β-Si3N4(0001) functionalized with OH at 6.0/nm² and NH at 6.0/nm², band of the symmetric C-H stretch of CH3 bonded to Si (3 modes per cell) at the reacting site after the step O-H* + SiMe3(NMe2) → O-SiMe3* + HNMe2, 1.5 nm² cell by rev-vdW-DF2 (remark: not checked against measurements; the product may have lower forms) → IR intensity per cell from the dynamic dipole normal to the surface 2.7 km/mol
a-In2O3, In atom (with a share of the trapped electrons; neighbours O at 2.14, 2.20, 2.20, 2.28 and 2.30 Å; nearest metal In at 3.14 Å; 2.22 Å from the defect) at an O vacancy (charge 0; the missing O was bonded to 4 In; nearest metals In at 2.0 Å, In at 2.2 Å, In at 2.5 Å, In at 2.5 Å and In at 3.4 Å) by HSE06 on r2SCAN geometries (remark: such values missed their lab check, which had only other elements; a learned potential made the glass; it may ionize in a larger cell; the sign means little, as η is near 1) → ¹¹⁵In quadrupolar coupling constant C_Q 149 MHz, ηQ 0.96
Mg substituting for Al at the Σ5 (310)[001] symmetric tilt grain boundary in θ-CuAl2, 2.2 solute atoms per nm² by PBEsol + Landauer transport (remark: the same calculation in r2SCAN missed its lab check on pure metals' clean boundaries; may include another fault beside the boundary; may not be converged) → solute contribution to the specific grain boundary resistance 0.109 fΩ m², resistance-area product 0.556 fΩ m², mean probability of electron backscattering at the interface 34.7 %, G/A (Landauer) 0.6240 ×10¹⁵ S/m²
hydroxylated m-HfO2(-111) (2.3 terminal OH and 2.3 μ-OH per nm²), band of the skeletal bend at CH bonded to two C and Ru (mixed with the antisymmetric Ru-C stretch of CH bonded to two C and Ru; one mode per cell) at the reacting site after the step O-H* + Ru(EtCp)(dmpd) → O-Ru(EtCp)* + Hdmpd (dmpd = 2,4-dimethylpentadienyl), 1.3 nm² cell by r2SCAN+rVV10 (remark: such values missed their lab check in r2SCAN+rVV10; the product may have lower forms) → harmonic frequency 588 cm⁻¹, ν̃_harm with H replaced by ²H 519 cm⁻¹